Computed values

A pair made of N in an interstitial position and C in an interstitial position in diamond cubic silicon (space group Fd-3m) (charge state -1, Cs symmetry) was studied in RPBE at r²SCAN's lattice, where its mean distance from N to 3 Si neighbours (for the defect's N, 64-site cell, one k-point) equals 1.754 Å and its mean distance from C to 3 Si neighbours (for the defect's C, 64-site cell, one k-point) equals 1.790 Å.